Relaxed structures from a DFT study of N on Se's site in WSe2 (P63/mmc)

They can include metastable forms and reference structures, such as a clean host or a free molecule. Learned potentials proposed many of the starting structures, and made any amorphous part.

A periodic cell (NSe79W40, net moment 1 μB), relaxed in HSE06:
120
Lattice="6.564 -11.3692 0 3.282 0 12.96 -11.487 -8.5269 0" pbc="T T T"
Se -3.286 -18.947 1.584
Se -4.926 -16.108 1.587
Se -1.643 -16.107 1.585
Se -6.568 -13.265 1.585
Se -3.285 -13.265 1.583
Se 0 -13.264 1.586
Se 3.278 -13.266 1.593
Se -8.208 -10.422 1.583
Se -4.927 -10.422 1.583
Se -1.643 -10.422 1.584
Se 1.641 -10.422 1.588
Se 4.921 -10.418 1.594
Se -6.567 -7.58 1.584
Se -3.284 -7.578 1.585
Se -0.001 -7.578 1.587
Se 3.279 -7.581 1.589
Se -4.923 -4.737 1.587
Se -1.642 -4.736 1.588
Se 1.638 -4.737 1.587
Se 0 -1.898 1.59
W -4.922 -18.001 3.248
W -1.644 -18.003 3.242
W -6.566 -15.159 3.244
W -3.284 -15.159 3.242
W -0.002 -15.16 3.243
W -8.208 -12.315 3.243
W -4.926 -12.316 3.24
W -1.643 -12.317 3.241
W 1.639 -12.316 3.247
W 4.924 -12.317 3.246
W -9.846 -9.473 3.24
W -6.568 -9.475 3.241
W -3.285 -9.475 3.24
W -0.002 -9.474 3.243
W 3.28 -9.474 3.249
W -4.926 -6.633 3.243
W -1.643 -6.631 3.243
W 1.64 -6.631 3.246
W -3.283 -3.791 3.247
W 0 -3.789 3.248
Se -3.281 -18.954 4.903
Se -4.923 -16.106 4.902
Se -1.644 -16.109 4.899
Se -6.566 -13.262 4.899
Se -3.285 -13.264 4.898
Se -0.004 -13.265 4.9
Se 3.282 -13.264 4.903
Se -8.21 -10.419 4.901
Se -4.927 -10.422 4.897
Se -1.645 -10.422 4.897
Se 1.638 -10.422 4.903
Se 4.924 -10.423 4.905
Se -6.568 -7.582 4.9
Se -3.285 -7.581 4.898
Se -0.002 -7.58 4.9
Se 3.281 -7.578 4.903
Se -4.926 -4.739 4.901
Se -1.641 -4.738 4.903
Se 1.641 -4.735 4.904
Se 0.005 -1.892 4.903
Se -3.28 -15.17 8.043
Se 0.002 -15.171 8.042
Se 3.297 -15.154 8.046
Se -4.929 -12.313 8.042
Se -1.637 -12.318 8.04
Se 1.659 -12.317 8.044
Se -3.29 -9.47 8.043
Se 0.006 -9.472 8.044
Se 3.295 -9.478 8.047
Se -4.926 -6.636 8.045
Se -1.629 -6.62 8.046
Se 1.647 -6.622 8.048
Se 4.923 -6.634 8.045
Se -1.674 -18.059 8.072
Se 4.998 -12.321 8.074
Se -6.629 -9.478 8.072
Se 6.605 -9.53 8.073
Se 0.037 -3.727 8.074
Se 3.256 -3.73 8.073
N 1.646 -0.947 8.806
W -1.642 -16.116 9.701
W 1.649 -16.109 9.699
W -3.282 -13.266 9.695
W 0.007 -13.268 9.695
W 3.299 -13.264 9.703
W -4.931 -10.421 9.701
W -1.641 -10.421 9.695
W 1.65 -10.421 9.7
W 4.93 -10.423 9.714
W -6.561 -7.58 9.713
W -3.279 -7.573 9.699
W 0.008 -7.575 9.701
W 3.284 -7.581 9.702
W 6.57 -7.586 9.701
W -1.629 -4.726 9.704
W 1.647 -4.734 9.715
W 4.923 -4.732 9.701
W 8.209 -10.558 9.754
W 0.123 -1.827 9.757
W 3.169 -1.827 9.755
Se -1.636 -12.318 11.349
Se -1.645 -18.005 11.363
Se -3.278 -15.16 11.352
Se 0.004 -15.163 11.352
Se 3.289 -15.157 11.356
Se -4.919 -12.317 11.352
Se 1.648 -12.319 11.353
Se 4.938 -12.321 11.366
Se -6.568 -9.479 11.363
Se -3.282 -9.472 11.351
Se 0.002 -9.476 11.354
Se 3.284 -9.474 11.365
Se 6.579 -9.477 11.363
Se -4.914 -6.629 11.363
Se -1.633 -6.628 11.356
Se 1.646 -6.634 11.366
Se 4.927 -6.632 11.354
Se 0.007 -3.778 11.366
Se 3.29 -3.78 11.363
Se 8.211 -12.315 11.589

A periodic cell (NSe79W40, charge -1), relaxed in HSE06:
120
Lattice="6.564 -11.3692 0 3.282 0 12.96 -11.487 -8.5269 0" pbc="T T T"
Se -3.285 -18.949 1.587
Se -4.925 -16.109 1.59
Se -1.643 -16.108 1.588
Se -6.566 -13.266 1.589
Se -3.283 -13.266 1.586
Se 0.001 -13.265 1.589
Se 3.279 -13.267 1.595
Se -8.207 -10.423 1.586
Se -4.925 -10.422 1.586
Se -1.641 -10.422 1.587
Se 1.643 -10.423 1.59
Se 4.922 -10.419 1.596
Se -6.567 -7.581 1.587
Se -3.283 -7.579 1.587
Se 0 -7.579 1.589
Se 3.281 -7.581 1.591
Se -4.923 -4.738 1.589
Se -1.641 -4.736 1.59
Se 1.639 -4.737 1.591
Se 0.001 -1.899 1.592
W -1.644 -18.004 3.246
W -6.564 -15.159 3.248
W -3.283 -15.16 3.245
W -0.001 -15.161 3.246
W -8.206 -12.315 3.247
W -4.924 -12.317 3.244
W -1.642 -12.318 3.244
W 1.64 -12.317 3.25
W 4.925 -12.318 3.249
W -9.845 -9.475 3.244
W -6.567 -9.476 3.245
W -3.283 -9.475 3.244
W 0 -9.474 3.245
W -4.925 -6.634 3.245
W -1.641 -6.632 3.246
W 1.641 -6.631 3.248
W -3.283 -3.792 3.25
W -4.921 -18.003 3.251
W 3.282 -9.475 3.251
W 0 -3.79 3.251
Se -3.281 -18.955 4.907
Se -4.922 -16.107 4.906
Se -1.643 -16.109 4.903
Se -6.564 -13.262 4.904
Se -3.283 -13.264 4.902
Se -0.002 -13.266 4.904
Se 3.283 -13.265 4.907
Se -8.209 -10.42 4.906
Se -4.925 -10.422 4.901
Se -1.642 -10.422 4.901
Se 1.639 -10.422 4.906
Se 4.925 -10.424 4.909
Se -6.567 -7.582 4.903
Se -3.283 -7.581 4.902
Se -0.001 -7.58 4.904
Se 3.282 -7.579 4.907
Se -4.925 -4.74 4.905
Se -1.641 -4.739 4.907
Se 1.642 -4.736 4.907
Se 0.006 -1.893 4.908
Se -3.28 -15.166 8.048
Se -0.005 -15.175 8.049
Se -4.925 -12.314 8.048
Se -1.632 -12.316 8.047
Se 1.665 -12.319 8.05
Se -3.294 -9.47 8.049
Se -1.687 -18.064 8.076
Se 3.289 -15.159 8.052
Se 5.006 -12.328 8.079
Se -6.639 -9.487 8.076
Se 0.01 -9.469 8.053
Se 3.305 -9.479 8.058
Se 6.615 -9.532 8.078
Se -4.937 -6.643 8.054
Se -1.631 -6.616 8.053
Se 1.651 -6.612 8.058
Se 4.928 -6.631 8.051
Se 0.034 -3.717 8.079
Se 3.26 -3.721 8.077
N 1.645 -0.948 8.771
W -1.651 -16.112 9.708
W 1.641 -16.114 9.706
W -3.277 -13.264 9.702
W 0.011 -13.269 9.701
W 3.298 -13.274 9.711
W -4.929 -10.43 9.708
W -1.641 -10.417 9.702
W 1.654 -10.422 9.707
W 4.939 -10.427 9.723
W -6.572 -7.587 9.721
W -3.281 -7.575 9.706
W 0.009 -7.57 9.708
W 3.289 -7.578 9.71
W 6.576 -7.579 9.71
W -1.639 -4.723 9.712
W 1.647 -4.725 9.723
W 4.933 -4.73 9.709
W 8.208 -10.57 9.762
W 0.133 -1.821 9.764
W 3.158 -1.822 9.762
Se -1.656 -18.008 11.371
Se -3.278 -15.155 11.362
Se -0.002 -15.165 11.359
Se 3.28 -15.163 11.364
Se -4.914 -12.318 11.362
Se -1.631 -12.316 11.355
Se 1.653 -12.32 11.36
Se 4.944 -12.329 11.373
Se -6.575 -9.488 11.371
Se -3.284 -9.473 11.359
Se 0.005 -9.473 11.358
Se 3.292 -9.474 11.369
Se 6.587 -9.478 11.371
Se -4.923 -6.636 11.368
Se -1.635 -6.625 11.362
Se 1.649 -6.627 11.37
Se 4.931 -6.63 11.365
Se 0.003 -3.769 11.374
Se 3.294 -3.772 11.371
Se 8.21 -12.316 11.597
